Computed values

optB88-vdW//rev-vdW-DF2 predicts that bond scission in Si₂H₆* yielding SiH₃SiH₂* + H* on Si-terminated HfSi(210) (axes chosen so that b < c < a) (remark: the same calculation in rev-vdW-DF2 missed its lab check) has an activation energy from the adsorbed reactant of 0.26 eV and an Ea,app (from the gas-phase reactant) of -1.35 eV.
RPBE//rev-vdW-DF2 gives the cleavage of adsorbed SiFI₂ into adsorbed SiI₂ and one F adatom on the Si-terminated (021) face of TiSi₂ in the C49 structure (lattice constants ordered a < c < b) (remark: the surface itself rearranges; only an estimate, as no saddle converged) an activation energy from the adsorbed reactant of 0.88 eV.
rev-vdW-DF2 gives the reaction Ta(N(CH3)2)(NH)* → Ta(HN(CH3)2)N* on N-terminated ε-TaN(10-11) (remark: this method missed its lab check) an activation energy from the adsorbed reactant of 1.65 eV.
RPBE//rev-vdW-DF2 predicts that the decomposition of adsorbed cyclic CH(O)CHCHCHCH to adsorbed cyclopentadienyl and adsorbed atomic oxygen on the (0001) surface of ruthenium has an activation energy from the adsorbed reactant of 0.38 eV.
rev-vdW-DF2 predicts that surface decomposition of SiFI* to SiI* + F* on the Si termination of CoSi₂(111) (remark: this method missed its lab check) has an activation energy from the adsorbed reactant of 0.85 eV.
RPBE//rev-vdW-DF2 predicts that CH₃OH* → CH₃O* + H* on the Al-terminated θ-CuAl₂(001) surface has an activation energy from the adsorbed reactant of 0.39 eV and an Ea,app (from the gas-phase reactant) of 0.06 eV.
rev-vdW-DF2 gives CH₂CCHCH* dissociation to CH₂CCHC* + H* at the (111) surface of rhodium (remark: this method missed its lab check) an activation energy from the adsorbed reactant of 0.51 eV.
r2SCAN+rVV10//rev-vdW-DF2 predicts that the reaction OH* → H* + O* on W(110) (remark: the same calculation in rev-vdW-DF2 missed its lab check) has an activation energy from the adsorbed reactant of 0.55 eV.
RPBE//rev-vdW-DF2 gives the surface reaction AlClI₃_ads → AlClI₂_ads + I_ads on NiAl(110), Al/Ni termination (remark: an adsorbate has partly split; the saddle has no imaginary mode on a rigid slab; the top lies below the separated reactants or products) an activation energy from the adsorbed reactant of -0.01 eV.
r2SCAN+rVV10//rev-vdW-DF2 gives SiCl₂I* ⟶ SiClI* + Cl* at the Si-terminated (011) facet of PtSi (lattice constants b < a < c) (remark: the same calculation in rev-vdW-DF2 missed its lab check) an activation energy from the adsorbed reactant of 0.45 eV.
optB88-vdW//rev-vdW-DF2 predicts that the reaction Ru(Me-amd)2(CO)* → Ru(Me-amd)2* + CO* on Ru/Si-terminated CsCl-type RuSi(110) (Me-amd: N,N'-dimethylacetamidinate) (remark: the same calculation in rev-vdW-DF2 missed its lab check) has an activation energy from the adsorbed reactant of 1.23 eV.
optB88-vdW//rev-vdW-DF2 gives the surface reaction SiH₂Cl₂* → SiH₂Cl* + Cl* on the Ni-terminated δ-Ni₂Si(100) surface (axes b < a < c) (remark: the same calculation in rev-vdW-DF2 missed its lab check; it probably has a faster way to split) an activation energy from the adsorbed reactant of 0.60 eV and an Ea,app (from the gas-phase reactant) of -1.13 eV.
optB88-vdW//rev-vdW-DF2 predicts that the reaction Mo((CH3)3CN)2(N(CH3)2)2* → Mo((CH3)3CN)(N(CH3)2)2* + (CH3)3CN* on Mo(110) precovered with 1.7 N(CH3)2 per nm² (lateral cell area: 1.75 nm²) (remark: the same calculation in rev-vdW-DF2 missed its lab check on clean surfaces' barriers) has an activation energy from the adsorbed reactant of 0.25 eV, an Ea,app (from the gas-phase reactant) of -4.00 eV and a coverage-induced shift of the transition-state energy from its clean-surface value, both relative to the gas phase of 0.25 eV.
RPBE//rev-vdW-DF2 predicts that the reaction Al(N(CH3)2)2(Me-amd)* → Al(N(CH3)2)2* + Me-amd* on Al-terminated RuAl(100) (Me-amd: N,N'-dimethylacetamidinate) (remark: the saddle is mainly another motion than the bond's breaking) has an activation energy from the adsorbed reactant of 0.60 eV and an Ea,app (from the gas-phase reactant) of -0.06 eV.
optB88-vdW//rev-vdW-DF2 gives the step Al(N(CH₃)₂)I2* → AlI₂* + N(CH₃)₂* on the Al/Sc-terminated Al₃Sc(111) surface (remark: the same calculation in rev-vdW-DF2 missed its lab check) an activation energy from the adsorbed reactant of 0.89 eV and an Ea,app (from the gas-phase reactant) of -1.54 eV.
rev-vdW-DF2 predicts that the reaction SiCl3OC(CH3)(CHC(CH3)(O))* → SiCl2OC(CH3)(CHC(CH3)(O))* + Cl* on Co/Si-terminated CoSi(100) (remark: this method missed its lab check; a lower, chelated state may have been missed) has an activation energy from the adsorbed reactant of 0.65 eV.